Computed values

[DFT-HSE06] Si (silicon), (Oᵢ–Cᵢ) defect complex, charge +1, spin 1/2, about Cs symmetry, nucleus: Si with 4 Si at 2.33 to 2.36 Å, 3.16 Å from the atom with the most spin, mean of 2 alike (remark: sensitive to the k-mesh): atomic spin population (Voronoi partitioning) = 0.038 electrons, site-projected net spin of s character (PAW sphere) = 0.004 electrons, site-projected net spin of p character (PAW sphere) = 0.015 electrons, d-orbital spin population in the atom's PAW sphere = 0.001 electrons
[DD-PBE0 on HSE06 geometries] zinc-blende GaAs (F-43m), vacancy of As, charge +2, spin 1/2, about C3v symmetry, nucleus: As with 4 Ga at 2.45 to 2.46 Å, 6.03 Å from the atom with the most spin, mean of 6 alike (remark: this charge is never the stable one): atomic spin population (Voronoi partitioning) = 0.004 electrons
[DD-PBE0 on HSE06 geometries] ordered Hf₀.₅Zr₀.₅O₂ (Pc, monoclinic), Nᵢ, polar orthorhombic phase, Hf and Zr in alternate (001) planes, charge -2, spin 1/2, about C1 symmetry, nucleus: Hf with 8 O at 2.06 to 2.34 Å, 4.07 Å from the atom with the most spin (remark: this charge is never the stable one): atomic spin population (Voronoi partitioning) = 0.021 electrons
[PBEsol on HSE06 geometries] zinc-blende SiGe (F-43m), interstitial Si, an ordered alloy, charge -1, spin 1/2, about C1 symmetry, nucleus: Ge with 2 Ge at 2.39 to 2.59 Å and 2 Si at 2.53 to 2.55 Å, part of the defect and with the most spin (remark: the state is in doubt; probably depends on the cell's size): atomic spin population (Voronoi partitioning) = 0.102 electrons
[DFT-HSE06] InGaZnO₄ (IGZO) (P2/m, monoclinic), Fᵢ, Ga and Zn ordered in rows, charge 0, spin 1/2, about Cs symmetry, nucleus: F with 2 Zn at 1.93 Å and 1 Ga at 2.03 Å, part of the defect, 2.31 Å from the atom with the most spin: atomic spin population (Voronoi partitioning) = 0.027 electrons, site-projected net spin of s character (PAW sphere) = 0.001 electrons, site-projected net spin of p character (PAW sphere) = 0.026 electrons
[r²SCAN on HSE06 geometries] 4H-silicon carbide, Taᵢ, 4H polytype, charge 0, spin 1/2, about C3v symmetry, nucleus: Si with 4 C at 1.86 to 1.88 Å, 4.98 Å from the atom with the most spin, mean of 3 alike: atomic spin population (Voronoi partitioning) = 0.004 electrons
[DFT-HSE06] α-quartz silica, Siᵢ, charge +1, spin 1/2, about C1 symmetry, nucleus: Si with 2 O at 1.61 to 1.85 Å and 1 Si at 2.30 Å, part of the defect and with the most spin (remark: the state is in doubt): atomic spin population (Voronoi partitioning) = 0.571 electrons, site-projected net spin of s character (PAW sphere) = 0.075 electrons, site-projected net spin of p character (PAW sphere) = 0.205 electrons, d-orbital spin population in the atom's PAW sphere = 0.006 electrons
[r²SCAN on HSE06 geometries] β-Si3N4 (P63/m), Zr on Si's site, charge -1, spin 1/2, about Cs symmetry, nucleus: Zr with 5 N at 2.02 to 2.70 Å, part of the defect and with the most spin: atomic spin population (Voronoi partitioning) = 0.467 electrons
[DD-PBE0 on HSE06 geometries] Si2N2O (Cmc21), Cu on Si's site, charge 0, spin 3/2, about C1 symmetry, nucleus: Cu with 1 O at 1.81 Å and 3 N at 1.87 to 1.89 Å, part of the defect and with the most spin: atomic spin population (Voronoi partitioning) = 0.972 electrons
[DD-PBE0 on HSE06 geometries] tetragonal rutile tin dioxide, Ga(Sn), charge 0, spin 1/2, about C2v symmetry, nucleus: Sn with 6 O at 2.05 to 2.09 Å, 4.84 Å from the atom with the most spin, mean of 4 alike: atomic spin population (Voronoi partitioning) = 0.000 electrons
[DD-PBE0 on HSE06 geometries] ZnO (zinc oxide), (V(Zn)–Cu(Zn)) defect complex, charge 0, spin 3/2, about C1 symmetry, nucleus: Cu with 4 O at 1.82 to 1.94 Å, part of the defect and with the most spin (remark: sensitive to the k-mesh): atomic spin population (Voronoi partitioning) = 0.971 electrons
[DD-PBE0 on HSE06 geometries] monoclinic HfO2 (P21/c), C on O's site next to Si on Hf's site, charge +3, spin 1/2, on the O site with 3 Hf at a mean 2.08 Å, about C1 symmetry, nucleus: Hf with 7 O at 2.02 to 2.32 Å, 3.35 Å from the atom with the most spin: atomic spin population (Voronoi partitioning) = 0.008 electrons
[PBEsol on HSE06 geometries] hafnon (hafnium silicate), V(Hf), charge -1, spin 1/2, about C1 symmetry, nucleus: Hf with 8 O at 1.97 to 2.36 Å, 2.36 Å from the atom with the most spin (remark: this charge is never the stable one): atomic spin population (Voronoi partitioning) = -0.007 electrons
[DFT-HSE06] cubic indium oxide, (V(In)–Sn(In)) defect complex, charge -1, spin 1/2, on the In site with 6 O at a mean 2.18 Å and the In site with 6 O at a mean 2.19 Å, about C1 symmetry, nucleus: Sn with 6 O at 1.99 to 2.15 Å, part of the defect, 5.36 Å from the atom with the most spin (remark: this charge is never the stable one): atomic spin population (Voronoi partitioning) = 0.000 electrons
[PBEsol on HSE06 geometries] monoclinic ZrO2 (P21/c), Cl on O's site, charge 0, spin 1/2, on the O site with 3 Zr at a mean 2.09 Å, about C1 symmetry, nucleus: Zr with 6 O at 2.10 to 2.27 Å and 1 Cl at 2.44 Å, with the most spin: atomic spin population (Voronoi partitioning) = 0.291 electrons